R-3m GeSb2Te4(0001) on P-3m1 MgO2H2(0001) by r2SCAN+rVV10 with HSE06 band edges (remark: this method missed its lab check) => conduction offset (film less substrate) -5.12 eV
LaGa3(BO3)4 (R32), electrons by HSE06 + spin-orbit coupling => Seebeck coefficient at 600 K (doping 1e+18 per cm³) -619 μV/K, Seebeck coefficient at 600 K (doping 1e+19 per cm³) -423 μV/K, Seebeck coefficient at 600 K (doping 1e+20 per cm³) -240 μV/K, Seebeck coefficient at 600 K (doping 1e+21 per cm³) -86 μV/K
RbTeF6 (R-3m) by DFT-r2SCAN => hole mass (in the ab plane) 21 m_e
Ba-Ag-Au compound BaAgAu2 (R-3m) by DFT-r2SCAN => field gradient Vzz (Au) 21.0 ×10²¹ V/m², field gradient's asymmetry (Au) 0.00, quadrupole coupling size (Au) 278 MHz, highest NQR line (Au) 139 MHz
Fe6GaGe (P-6m2) by r2SCAN + spin-orbit coupling => orbital moments (spins along c, Ga) -0.002 μB, orbital moments (spins along a, Ga) -0.002 μB
manganese gold fluoride MnAu2F8 (P-1) by r2SCAN+U+rVV10 shifted to the HSE06 gap => direct absorption at 589 nm 14 per μm
Mo-Pt-Zn compound MoPt6Zn (P4/mmm) by DFT-r2SCAN => field gradient Vzz (Mo) 0.31 ×10²¹ V/m², quadrupole coupling size (Mo) 0.163 MHz, highest NQR line (Mo) 0.049 MHz
V3RhIr2 (P4/mmm) by r2SCAN + spin-orbit coupling => magnetic anisotropy constant -0.032 MJ/m³, magnetic anisotropy energy -0.0082 meV per magnetic atom
Ti-Co-Al compound Ti2Co4Al3 (P-3m1) by r2SCAN + spin-orbit coupling => orbital moments (spins along c, Ti) -0.012 μB
InCoTeO6 (P312) by GW (G0W0 from r2SCAN) => calculated least direct gap 3.18 eV, calculated band gap with spin-orbit coupling 2.90 eV, calculated least direct gap with spin-orbit coupling 3.17 eV
barium iridium tin nitride Ba2IrSnN (P4/mmm), 193Ir Mössbauer spectroscopy by r2SCAN+rVV10 => quadrupole splitting (Ir) -9.68 mm/s, field gradient Vzz (Ir) -62.8 ×10²¹ V/m², field gradient's asymmetry (Ir) 0.00
PtKIO6 (P312) by DFT-r2SCAN => rms displacement at 298 K (O, c) 0.107 Å, rms displacement at 298 K (O, perpendicular to c) 0.088 Å
iridium tin germanide Ir3Sn2Ge2 (C2/m) by DFT-r2SCAN => field gradient's asymmetry (Ge) 0.14
Fe3TeO8 (P2) by r2SCAN + spin-orbit coupling => magnetic anisotropy constant 0.036 MJ/m³, magnetic anisotropy energy 0.0095 meV per magnetic atom
indium chromium sulfide In3CrS6 (R3) by r2SCAN + spin-orbit coupling => magnetic anisotropy constant 0.0026 MJ/m³, magnetic anisotropy energy 0.0034 meV per magnetic atom
Zr-Co-Ir-Ga compound Zr3Co2IrGa3 (P-62m), 193Ir Mössbauer spectroscopy by DFT-r2SCAN => quadrupole splitting (Ir) 4.78 mm/s, field gradient Vzz (Ir) 31.0 ×10²¹ V/m², field gradient's asymmetry (Ir) 0.00
rubidium barium iron hydride RbBaFeH6 (F-43m) by DFT-r2SCAN => volume 14.4 Å³ per atom
Cu(NO3)2 (P-1) by r2SCAN+rVV10 => rms displacement along one axis at 298 K (Cu) 0.108 Å, rms displacement along one axis at 298 K (N) 0.102 Å, rms displacement along one axis at 298 K (O) 0.120 Å
gadolinium cobalt germanide Gd2CoGe2 (C2/m) by DFT-r2SCAN => magnetic moment 2.74 μB per atom
Mg2V2O7 (P-1), V vacancy, site 2i at 0.46 0.15 0.36, in the growth that favours it most by r2SCAN with HSE06 band edges => formation energy with Fermi level in mid gap 5.34 eV
manganese zinc germanide MnZnGe (I4/mmm) by r2SCAN + spin-orbit coupling => magnetic anisotropy constant 0.16 MJ/m³, magnetic anisotropy energy 0.045 meV per magnetic atom
rubidium cerium neptunium sulfide Rb4CeNp3S8 (R-3m) by r2SCAN+rVV10 => calculated band gap with spin-orbit coupling 0.39 eV
silver bismuth oxide Ag3BiO3 (I41), tin-on-bismuth substitution (Sn_{Bi}), Wyckoff position 8b (0.1, 0.78, 0.63), chemical potentials fixed by the host's decomposition products by r2SCAN with HSE06 band edges => formation energy with Fermi level at valence band top (charge +1) 0.57 eV
yttrium niobium chloride YNb6Cl18 (R-3) by r2SCAN+rVV10 => calculated least direct gap 0.32 eV